Simulation summary

| Crystal | Functional | Result |
|---|---|---|
| ZnTe co-doped with 10^19.42 cm⁻³ Na and 10^20.7 cm⁻³ S and grown at 770 °C with an anion share of 0.96 | VASP (PBEsol with hybrid band edges) | base-10 logarithm of the hole concentration per cm³ 18.30; acceptor depth 0.0447 eV; log₁₀ of the charge carried by compensating defects in e per cm³ 18.98; supersaturation of the dopant 0.114 eV |
| 4H-SiC, doped with 10^20.68 cm⁻³ Al, grown at 2200 °C with anion share 1 | Our DFT code (r²SCAN) | base-10 logarithm of the hole concentration per cm³ 20.68; log₁₀ of the charge carried by compensating defects in e per cm³ 17.24; common logarithm of the solubility per cubic centimeter 20.65; supersaturation of the dopant 0.0285 eV |